Computed values

* Sr24NbV15O64 (R3m): hybrid DFT (HSE06) calculated electronic band gap 5.28 eV
* zincblende GaAs: r2SCAN+rVV10 calculated electronic band gap 0.98 eV [lab value: band gap 1.4 eV (cubic, 298 K)]
* K5CuO2S (P4/mmm, #123): hybrid DFT (HSE06) calculated electronic band gap 2.75 eV
* GeSiO4 (P3_121, #152): hybrid DFT (HSE06) calculated electronic band gap 6.51 eV
* Hf3Al3N (Fd-3m, #227): hybrid DFT (HSE06) calculated electronic band gap 0.00 eV
* CoTaTe2 (P21/c): r2SCAN+rVV10 calculated electronic band gap 0.00 eV
* CdS2O6F2 (P-3, #147): DD-RSH-CAM with spin-orbit coupling calculated electronic band gap 10.08 eV
* Al7VSi8O28 (P1): hybrid DFT (HSE06) calculated electronic band gap 3.72 eV
* Bi3GaS6 (Cmc2_1, #36): HSE06 with spin-orbit coupling calculated electronic band gap 1.52 eV
* keutschite (AgCu2AsS4): DD-r2SCANH with spin-orbit coupling calculated electronic band gap 0.90 eV
* HgGaSbTe (Pmn21): QSGW calculated electronic band gap 0.52 eV
* Zr3Cd4 (I4/mmm, #139): DFT (r2SCAN) calculated electronic band gap 0.00 eV